First-principles data

Within transition-state theory on ωB97M(2)//PBE0-D3(BJ), the gas-phase reaction Si(iBu)(OMe)3 → SiH(OMe)3 + Me2C=CH2 (remark: not checked against measurements) is found to have a log10 k_uni (s⁻¹) in the high-pressure limit at 200 °C of -21.6, a log10 k_uni (s⁻¹) in the high-pressure limit at 300 °C of -15.5 and a log10 k_uni (s⁻¹) in the high-pressure limit at 400 °C of -11.2.
the gas-phase reaction Hf(OMe)3(OEt) → Hf(OH)(OMe)3 + C2H4 was studied in transition-state theory on PBE0-D3(BJ) (remark: not checked against measurements), where its log10 k_uni (s⁻¹) in the high-pressure limit at 200 °C equals -16.5, its log10 k_uni (s⁻¹) in the high-pressure limit at 300 °C equals -11.2 and its log10 k_uni (s⁻¹) in the high-pressure limit at 400 °C equals -7.4.
the gas-phase reaction Sc(OEt)3 → Sc(OH)(OEt)2 + C2H4 was studied in transition-state theory on ωB97M-V//PBE0-D3(BJ) (remark: not checked against measurements), where its log10 k_uni (s⁻¹) in the high-pressure limit at 200 °C equals -17.6, its log10 k_uni (s⁻¹) in the high-pressure limit at 300 °C equals -12.1 and its log10 k_uni (s⁻¹) in the high-pressure limit at 400 °C equals -8.3.
the gas-phase reaction GeH3(NH2) → GeH2 + NH3 was studied in transition-state theory on r²SCAN-D4//PBE0-D3(BJ) (remark: not checked against measurements), where its log10 k_uni (s⁻¹) in the high-pressure limit at 200 °C equals -11.2, its log10 k_uni (s⁻¹) in the high-pressure limit at 300 °C equals -6.8 and its log10 k_uni (s⁻¹) in the high-pressure limit at 400 °C equals -3.8.
the gas-phase reaction Be(OiPr)2 → Be(OH)(OiPr) + propene was studied in transition-state theory on CCSD(T)//PBE0-D3(BJ) (remark: not checked against measurements), where its log10 k_uni (s⁻¹) in the high-pressure limit at 200 °C equals -16.5, its log10 k_uni (s⁻¹) in the high-pressure limit at 300 °C equals -11.2 and its log10 k_uni (s⁻¹) in the high-pressure limit at 400 °C equals -7.5.
Within transition-state theory on CCSD(T)//PBE0-D3(BJ), the gas-phase reaction WO2(NMe2)2 → WO2H(NMe2) + MeN=CH2 (remark: not checked against measurements) is found to have a log10 k_uni (s⁻¹) in the high-pressure limit at 200 °C of -10.4, a log10 k_uni (s⁻¹) in the high-pressure limit at 300 °C of -6.3 and a log10 k_uni (s⁻¹) in the high-pressure limit at 400 °C of -3.4.
Within transition-state theory on PBE0-D3(BJ), the gas-phase reaction AsH2(tBu) → AsH + isobutane (remark: not checked against measurements; the products need a change of spin) is found to have a log10 k_uni (s⁻¹) in the high-pressure limit at 200 °C of -8.6, a log10 k_uni (s⁻¹) in the high-pressure limit at 300 °C of -4.8 and a log10 k_uni (s⁻¹) in the high-pressure limit at 400 °C of -2.1.
the gas-phase reaction GeH3(NHMe) → GeH2 + MeNH2 was studied in transition-state theory on CCSD(T)//PBE0-D3(BJ) (remark: not checked against measurements), where its log10 k_uni (s⁻¹) in the high-pressure limit at 200 °C equals -12.2, its log10 k_uni (s⁻¹) in the high-pressure limit at 300 °C equals -7.7 and its log10 k_uni (s⁻¹) in the high-pressure limit at 400 °C equals -4.6.